First-principles data

With r²SCAN+rVV10, we obtain for KTaO3 (perovskite, 8 f.u. cell, 6 Na in place of K) (one quasirandom arrangement, vanishing stress tensor, sp. gr. P42mc) (remark: not checked against measurements) an ECoN(K) of 10.9, a Δr_max(K) from the ideal site of 0.07 Å, an average Ta bond length of 1.981 Å, a shortest Ta bond length of 1.968 Å, an ECoN(Ta) of 6 and a Δr_max(Ta) from the ideal site of 0.03 Å. Calculations on perovskite-type BaTiO3 containing 1 K on Ba sites and 1 Nb on Ti sites per 8 formula units (single stress-free SQS cell, Cm) with r²SCAN+rVV10 (remark: not checked against measurements) yield an ECoN(K) of 11.9, a Δr_max(K) from the ideal site of 0.10 Å, an average Ti bond length of 1.948 Å, a shortest Ti bond length of 1.839 Å, an ECoN(Ti) of 5.1 and a Δr_max(Ti) from the ideal site of 0.23 Å.